First-principles data

1. Ge-Ge bond oxidation of Ge(GeH$_3$)$_3$-GeH$_3$ (germanium cluster model) by H$_2$O$_2$ with HF in aqueous solution, 3 additional explicit water molecules, 1 M preassociated etchant, single-step oxidation: ωB97M-V/SMD//B3LYP-D4 (remark: this method missed its lab check) ΔG of the reactant complex vs. separated reactants (25 °C) 23.5 kJ/mol, Gibbs free energy change from the separated reactants to the product complex at 25 °C -325.2 kJ/mol
2. clean RuAl(110), ordered monolayer of the phosphonic acid C2H7O3P (R-PO(OH)2 → RPO3H* + ½ H2, R = ethyl), grafting density 3.99 molecules/nm², 1 per simulation cell: r2SCAN+rVV10 on rev-vdW-DF2 geometries (remark: not checked against measurements; r2SCAN+rVV10's magnetism here may be an artefact) per-molecule reaction energy ΔE$_r$ (from the uncoated surface and gaseous reactant, ΔE$_r$ < 0 favorable) -2.20 eV, work function of the surface without the monolayer 4.81 eV
3. (11$\bar{2}$0) face of alpha-AlF$_3$, reaction Al* + 3 F* + Zn(C2H5)2(g) → Al vacancy + AlF2(C2H5)(g) + ZnF(C2H5)(g) at a top Al atom (originally bonded to 5 F), cell area 1.39 nm²: HSE06-D3(BJ)//r2SCAN+rVV10 (remark: r2SCAN+rVV10 missed its lab check on which materials etch) net reaction energy per atom removed 4.42 eV
4. lone Sb adatom at a step of Ir(100) whose edge runs along a close-packed row: DFT (PBEsol) energy at the lower step edge relative to the terrace 0.076 eV
5. amorphous In-Zn oxide (In:Zn = 2:1), 14 O atoms (those within 4 Å of the defect) at an O vacancy holding one H (charge -1; as H on metal; the missing O was bonded to 3 In; nearest metals In at 1.7 Å, In at 1.9 Å, In at 2.2 Å, In at 3.3 Å and In at 3.7 Å): r2SCAN meta-GGA (remark: not checked against measurements; a learned potential made the glass; it may ionize in a larger cell; metals trap two of the electrons, and in HSE06 such forms are almost never as stable as charge +1; without the cell's charged background, about 0.2 eV higher per unit of positive charge) initial-state ⟨E$_B$(defect) − E$_B$(no defect)⟩ for the O 1s level of the same atoms -0.03 eV
6. reaction Cu(hfac)(vtms)(g) + 7 (CH3)2NNH2(g) → Cu(s) + vtms(g) + 7 CH3NCH2(g) + 3 HCN(g) + 2 CO(g) + 13/2 H2(g) + 2 N2(g) + 6 HF(g), hfac: hexafluoroacetylacetonate, vtms: vinyltrimethylsilane, SiC5H12: RPBE//rev-vdW-DF2 (remark: this method missed its lab check, putting depositions too far uphill) ΔE$_{rxn}$ (electronic) 2.66 eV, thermodynamic driving force as ΔG of reaction at 200 °C, each gas at 1 bar -14.06 eV, thermodynamic driving force as ΔG of reaction at 300 °C, each gas at 1 bar -16.97 eV, thermodynamic driving force as ΔG of reaction at 400 °C, each gas at 1 bar -19.91 eV
7. NiSi [Pnma], free-standing 2.04 nm diameter [010] nanowire, 92 atoms per repeat, as Ni46Si46: PBEsol on rescaled r2SCAN geometries (remark: not checked against measurements) excess energy with respect to bulk at 0 K 0.336 eV per atom, excess energy per unit nominal surface area at 0 K 2.33 J/m2
8. ZrSi2 [Cmcm], neutral Zr vacancy, rich limits set by the pure elements or spontaneous vacancies, ignoring other compounds: r2SCAN meta-GGA (remark: not checked against measurements) formation energy under Zr-rich conditions 3.19 eV, formation energy under Si-rich conditions 1.60 eV
9. an extra Ir atom in amorphous Zn2SiO4, charge +1, Fermi level at mid-gap, mean over cells' lowest sites: r2SCAN meta-GGA (remark: not checked against measurements; a learned potential made the glass) solution energy referenced to bulk Ir 2.18 eV, solution energy relative to a free Ir atom -4.93 eV
10. Ge(100)-(2×1) saturated with coadsorbed OH and H (one of each per dimer, OH in a same-side arrangement along the row), etch step (*Ge)2(*GeH)Ge(OH) + HBr(g) → (*Ge)2(*GeH)GeBr + H2O(g) (HBr replacing OH), at the Ge coordinated before reaction to one O (1.80 Å) and three Ge (2.44, 2.45, 2.52 Å), the 1.80 Å bond breaking, 1.28 nm² cell: RPBE//r2SCAN+rVV10 (remark: r2SCAN+rVV10 missed its lab check on barriers; a higher saddle may lie on the way; the saddle covers only a later part of the step; the saddle covers only part of the step) transition-state energy relative to the adsorbed products 0.58 eV
11. amorphous InGaZnO_x (In/Ga/Zn molar ratio 1/3/2), O atom (bonded to 3 Ga at 1.85 to 1.89 Å), no defects, quench #8: r2SCAN meta-GGA (remark: such values missed their lab check; a learned potential made the glass) ¹⁷O quadrupole coupling constant (C_Q) 6.03 MHz, asymmetry parameter η of the electric field gradient tensor 0.23
12. Hf$_{0.5}$Zr$_{0.5}$O$_2$ (polar orthorhombic, No. 29) doped with Sc on 3.12% of cation sites and F on 1.56% of anion sites, unstressed, one Zr$_{16}$Hf$_{15}$ScO$_{63}$F special quasi-random structure, single-domain, long axis labelled 1, positive 3 along the polarization relative to the fluorite parent phase: r2SCAN+rVV10 (remark: not checked against measurements) d$_{33}$ -2.2 pm/V, d$_{31}$ -2.4 pm/V, d$_{32}$ -2.4 pm/V, d$_{15}$ -2.7 pm/V, d$_{24}$ 7.1 pm/V, effective piezoelectric coefficient d33,f of a clamped film along c -3.75 pm/V
13. MoOI$_2$(ads) → MoI$_2$(ads) + O(ads) on Si-terminated Mo$_5$Si$_3$(110): optB88-vdW//rev-vdW-DF2 (remark: this method puts whole depositions too far uphill) reaction energy with each species adsorbed separately -0.81 eV
14. (111)-oriented polar orthorhombic Hf$_{0.5}$Zr$_{0.5}$O$_2$ (space group Pca2_1) between short-circuited (0001)-oriented ruthenium electrodes, film of 6 cation layers, cation-ordered alloy, lattice-matched hcp Ru, sharp interfaces and one domain, cubic fluorite as the P = 0 reference, first metal plane of the top electrode made of Mo, P up, toward the top interface: r2SCAN+rVV10 (remark: not checked against measurements) out-of-plane electric field E$_z$ inside the film (negative if antiparallel to P) -3.2 MV/cm
15. HF$_2$⁻-mediated aqueous cleavage, with NH$_4$⁺, of the Si-Si bond of SiH-Si at a cage corner, in a ten-atom silicon cluster model capped with H mimicking a (111) face, 3 more waters included explicitly, 1 mol dm⁻³ etchant with its components already associated, proceeds associatively: r2SCAN-D4/SMD//B3LYP-D4 (remark: this method missed its lab check; no saddle was found, so a constrained structure stands in for it) ΔG(TS2, Si–Si cleavage) vs. separated reactants at 25 °C 122.1 kJ/mol
16. LiF [No. 225], under uniaxial tension along [111], all other stress components relaxed: DFT (PBEsol) (remark: past the first instability in r2SCAN) σ$_{true}$ (tension, ε = 32.5%) 32.7 GPa, σ$_{true}$ (tension, ε = 35%) 33.7 GPa, σ$_{true}$ (tension, ε = 37.5%) 34.5 GPa, σ$_{true}$ (tension, ε = 40%) 35.2 GPa, σ$_{true}$ (tension, ε = 42.5%) 35.6 GPa, σ$_{true}$ (tension, ε = 45%) 35.9 GPa